First-principles data

crystal & space group & case & theory & cell volume per atom [Å³ per atom] \\
\hline
Eu3Al2As4 & C2/c & - & PBE+U & 27 \\
HgCoZr$_4$ & I422, No. 97 & - & DFT (PBEsol) & 20 \\
Li3BiTe4 & I-42m & - & DFT (PBE) & 33 \\
SnCdSe2 & P4/mmm & +1.2% uniaxial strain along [001] & PET-OMAD-S (machine-learned potential) & 24 \\